Calculated properties

SevenNet-0 (machine-learned potential) gives MnCu2Ga (P4/mmm) (remark: not the ground state) a VRH shear modulus G of 36.19 GPa, a Young's modulus (Voigt–Reuss–Hill average) of 97.02 GPa, an elastic stiffness c11 of 135.7 GPa, an elastic stiffness c12 of 90.62 GPa, an elastic stiffness c13 of 82.80 GPa and an elastic stiffness c33 of 130.0 GPa.
PET-OMAD-S (machine-learned potential) predicts that In5Ga2P3As4 (R3m) has a VRH shear modulus G of 28.78 GPa, a Young's modulus (Voigt–Reuss–Hill average) of 74.53 GPa, an elastic stiffness c11 of 103.6 GPa, an elastic stiffness c12 of 40.41 GPa, an elastic stiffness c13 of 35.23 GPa and an elastic stiffness c33 of 116.2 GPa.